At the optB88-vdW level, Sc₄P₃Se (#221) shows a mean atomic volume of 19 Å^3/atom.
According to AM05, ordered AlP₀.₂₅As₀.₅Sb₀.₂₅ (#160) (under uniaxial strain of +3% in the [0001] direction) has a theoretical band gap E_g of 0.3 eV.